At the r2SCAN+U level, W2Zr2O7 [Fd-3m] shows a B0 of 237 GPa.

At the r2SCAN+rVV10 level, HfAs2S2 [R-3m] shows a ρ of 5.43 g/cc and a cohesive energy per atom of 4.87 eV/atom.